Q: What does PBE0-D3(BJ) give for the gas-phase reaction AsH2Cl → AsH2 + Cl?
A: The As-Cl distance to the leaving ligand in the reactant is 2.188 Å, the total Wiberg-Mayer bond order to the leaving ligand is 0.91, the relaxed force constant of the bond that breaks is 233 N/m, the Bader charge on the leaving ligand in the reactant is -0.50 e and the electronic dissociation energy to unrelaxed fragments is 319 kJ/mol.